When alpha-sodium orthophosphate is calculated with DFT (r2SCAN), the mean atomic volume is 12.2 Å³ per atom.
We ran r²SCAN+U on tetragonal K₃NpF₈ (I4/mmm, No. 139) and found that its mean atomic volume is 17.0 Å³ per atom.
When trigonal Mg₃Ni₉GeC₂ (P-3m1, No. 164) is calculated with DFT (r2SCAN), the mean atomic volume is 12.2 Å³ per atom.
We ran DFT (r2SCAN) on Fe3Ni13 (P-6m2) and found that its mean atomic volume is 10.8 Å³ per atom.